Calculated properties

Within DFT (PBEsol), the (11-20) surface of Mg2CdZn2S5 (R3m) (7.9 Å film) is found to have an electron affinity χ of 3.64 eV.

Within DFT (PBEsol), a Co dopant on a Ru site (site 3 of 5) in MoRu4 (P-6m2) (Co doping level: 12.5%) is found to have an electronic density of states near the Fermi level (within about 0.4 eV) of 0.982 states/eV per atom, a spin polarisation near the Fermi level of -2.31 % and a maximum spin magnetic moment on a single atom of 1.168 μB.